Calculated properties

Formula  Case  Functional  Remark  ΔE_seg, most stable site, referenced to the like site in bulk NiSi (negative for binding) [eV]
Ag on the Si site at the (110) twin boundary in MnP-type NiSi  solute coverage 1.47 atoms/nm²  GGA-PBEsol  not checked against measurements  -0.52